First-principles data

1. a-InGaZnO₄ (low density, 5.24 g/cc), O atom (bonded to 2 Ga and 1 Zn; 2.78 Å from the defect) at an O vacancy (charge +2; the missing O was bonded to 2 Ga and 1 Zn; nearest metals Ga at 2.2 Å, Zn at 2.3 Å, Ga at 2.6 Å, Zn at 3.0 Å and Ga at 3.3 Å): HSE06 on r²SCAN geometries (remark: such values missed their lab check; a learned potential made the glass; the structure isn't a minimum in HSE06; includes a lasting rearrangement of the glass) quadrupole coupling C_Q of ¹⁷O 5.99 MHz